{"formula": "GaInN2", "sg": "P3m1", "xc": "GGA-PBE", "volume per atom [Å³/atom]": 13.9}